{"formula": "ScHfRuPt", "sg": "F-43m", "case": "on the lattice of ScHfRuCo", "xc": "HISS+SOC", "calculated band gap Eg [eV]": 0.00}
{"formula": "CsTcF6", "sg": "Fm-3m", "xc": "SevenNet-0 (machine-learned potential)", "VRH shear modulus G [GPa]": 2.82, "VRH-averaged elastic modulus E [GPa]": 7.76, "C11 [GPa]": 23.80, "C12 [GPa]": 3.99, "C44 [GPa]": 0.76, "Poisson's ratio (Hill)": 0.378}
{"formula": "Ti4TaRh3", "sg": "P4/mmm", "xc": "r2SCAN", "lowest optical phonon frequency at Γ (imaginary shown as negative) [cm⁻¹]": 66.75}
{"formula": "Rb2H2S", "sg": "C2/c", "case": "with the lattice vectors of K2H2S", "xc": "PBEsol", "remark": "without LO-TO splitting", "highest-frequency Γ mode without LO–TO splitting [cm⁻¹]": 3961}
{"formula": "NiAuAg2", "sg": "R3m", "xc": "PET-OMat-S (machine-learned potential)", "remark": "without LO-TO splitting", "highest-frequency Γ mode without LO–TO splitting [cm⁻¹]": 219}
{"formula": "ZrTaB4", "sg": "P6/mmm", "case": "SL with (m, n) = (2, 2)", "xc": "PBEsol", "intrinsic resistivity at 300 K [μΩ-cm]": 9.1}
{"formula": "La3TaO7", "sg": "C222_1", "xc": "HSE06", "calculated band gap Eg [eV]": 5.29, "experiment": "La3TaO7 (orthorhombic weberite, Cmcm): band gap 4.6 eV"}
{"formula": "AgNaCdSiS4", "sg": "I-4", "xc": "PBEsol", "bulk modulus [GPa]": 53}
{"formula": "Li2AgBiBr6", "sg": "R3", "case": "under biaxial strain of +1% in the (0001) plane", "xc": "r2SCAN", "strain-induced change in total energy [meV per atom]": 0.702, "average in-plane stress (tensile positive) [GPa]": 0.403}
{"formula": "Sc2CoAl8", "sg": "P4/mmm", "xc": "LDA", "D(E) averaged from about 0.4 eV below to about 0.4 eV above EF [states/eV per atom]": 0.330}
{"formula": "BeZn3Se4", "sg": "P-4m2", "xc": "r2SCAN", "remark": "without LO-TO splitting", "highest-frequency Γ mode without LO–TO splitting [cm⁻¹]": 507}
{"formula": "GaAlN2", "sg": "R3m", "case": "+3.6% biaxial strain in the (0001) plane, other dimensions held", "xc": "optB88-vdW", "strain-induced change in total energy [meV per atom]": 39.62, "average in-plane stress (tensile positive) [GPa]": 14.72}